Simulation summary

| formula | symmetry | theory | self-trapped hole level depth [eV] | STH binding energy [eV] |
|---|---|---|---|---|
| ZrMgLi2O4 | Imm2 | r2SCAN+rVV10 | 2.20 | 0.77 |